| formula | space group | theory | remark | result |
|---|---|---|---|---|
| monoclinic ZnCoTe3O8 | C2 | hybrid DFT (HSE06) | - | calculated least direct gap 4.10 eV; calculated band gap with spin-orbit coupling 4.09 eV |
| triclinic RbInAs2O7 | P-1 | hybrid DFT (HSE06) | - | calculated least direct gap 4.83 eV; calculated band gap with spin-orbit coupling 4.81 eV |
| monoclinic SRO | P21/m | hybrid DFT (HSE06) | - | calculated least direct gap 2.67 eV |
| trigonal K3Be2PaO6 | P-3m1 | hybrid DFT (HSE06) | - | calculated least direct gap 4.48 eV; calculated band gap with spin-orbit coupling 4.48 eV; calculated least direct gap with spin-orbit coupling 4.48 eV |
| C5H10N2O7P2 | P-1 | hybrid DFT (HSE06) | - | calculated least direct gap 6.17 eV; calculated band gap with spin-orbit coupling 6.13 eV |
| rhombohedral K3Ho3PaS8 | R-3m | r2SCAN+rVV10 | 4f levels left out | calculated least direct gap 0.57 eV; calculated band gap with spin-orbit coupling 0.49 eV |
| Cs2TiH4F10 | P21/c | hybrid DFT (HSE06) | - | calculated least direct gap 7.14 eV; calculated band gap with spin-orbit coupling 7.14 eV |
| K6Co2O5 | P42/mnm | hybrid DFT (HSE06) | - | calculated least direct gap 2.84 eV |